Formula; System; Functional; Remark; Result
W at the Σ7 (321)[-111] symmetric tilt grain boundary in bcc Mo; substituting for Mo, 5.38 solute atoms per nm²; PBEsol + Landauer transport; "the same calculation in r2SCAN missed its lab check on pure metals' clean boundaries; the solute hardly binds there; the solute's site lies off the boundary plane; may not be converged"; "impurity-induced excess boundary resistance (resistance × area) 0.033 fΩ m²; area-specific resistance 0.771 fΩ m²; mean electron reflectance 48.7 %; areal Landauer conductance 0.6318 ×10¹⁵ S/m²"
C atom in an interstitial site of the asymmetric 70° (10 6̄ 4̄ 1)/(8 6̄ 2̄ 9̄) GB in hcp Ru; rank 29 among 94 sites, lowest MLIP energy first, solute density 0.99 nm⁻²; PBEsol + Landauer transport; the same calculation in r2SCAN missed its lab check on pure metals' clean boundaries; "impurity-induced excess boundary resistance (resistance × area) 0.093 fΩ m²; area-specific resistance 0.856 fΩ m²; mean electron reflection probability for incidence from the (10 6̄ 4̄ 1) grain 54.6 %; mean electron reflection probability for incidence from the (8 6̄ 2̄ 9̄) grain 60.1 %; areal Landauer conductance 0.6700 ×10¹⁵ S/m²"
Al at the Σ7 (321)[-111] symmetric tilt grain boundary in fcc Cu; substituting for Cu, 1.05 solute atoms per nm²; r²SCAN + Landauer transport; "this method missed its lab check on pure metals' clean boundaries; may not be converged"; "impurity-induced excess boundary resistance (resistance × area) -0.005 fΩ m²; area-specific resistance 0.152 fΩ m²; mean electron reflectance 14.8 %; areal Landauer conductance 0.9753 ×10¹⁵ S/m²"